Simulation summary

| Compound | Space group | Case | Theory | Remark | Result |
|---|---|---|---|---|---|
| HfZrO4 | Pc | defect pair of strontium replacing hafnium and strontium replacing hafnium (Sr_{Hf}–Sr_{Hf}), polar orthorhombic phase, Hf and Zr in alternate (001) planes, charge -1, spin 1/2, about C1 symmetry, nucleus: Hf with 7 O at 2.03 to 2.22 Å, 2.11 Å from the atom with the most spin | HSE06 | this charge is never the stable one; the isotropic part lacks core polarization | isotropic hyperfine coupling constant of ¹⁷⁷Hf -24.6 MHz; ¹⁷⁷Hf anisotropic hyperfine parameter b (A∥ = a + 2b) -0.78 MHz |
| C_O-F complex near the a-SiO2/a-InGaZnO4 interface | - | z = 1.7 Å into amorphous InGaZnO4, with z = 0 at interface 1 | r2SCAN | one site in one model; one charge is only metastable; the glass itself may hold the carrier; the passivant doesn't stay bonded at the defect; includes a wider rearrangement of the stack; an unsure charge correction; the same calculation in HSE06 missed its lab check | E(+5/+3) − EV, with EV of amorphous InGaZnO4 1.79 eV; E(+3/-1) − EV, with EV of amorphous InGaZnO4 2.02 eV |